When the (010) surface plane of C5A3 (Al6Ca5O14) (top layer 2 O (out of CaO2), then a half layer of Al2O2, Ca (out of CaO2) and 2 O, from the bulk band edges) is calculated with HSE06, the VBM depth below vacuum is 7.40 eV.
We ran HSE06 on the (01-12) surface of Ca2YSbO6 (R-3) (ending in O over O and YSb, from the bulk band edges) and found that its VBM depth below vacuum is 6.72 eV.